Computed values

Task: estimate the DFT-PBEsol result for non-crystalline Ru₂₀Al₈₀ (melt-quenched) (remark: a learned potential made the glass).
Answer: minimum Ru–Ru nearest-neighbour separation 2.75 Å, Ru–Al distance of closest approach 2.36 Å and minimum Al–Al nearest-neighbour separation 2.50 Å